Calculated properties

| Compound | System | Theory | Closest C···Cu contact, C of the molecule to Cu of the surface [angstrom] | Δz of the precursor's Ru from the undisturbed layer's top heavy atom, positive above it [angstrom] | Bader net charge of the adsorbate [e] |
|---|---|---|---|---|---|
| Cu(111) (clean surface) | tricarbonyl(trimethylenemethane)ruthenium adsorbed on a full inhibitor layer of iodoethane (bound by EtI → C2H5* + I*; 2.7 per nm²), less one molecule per cell,, 1.48 nm² periodic slab model | r²SCAN+rVV10 | 3.01 | 2.1 | -0.04 |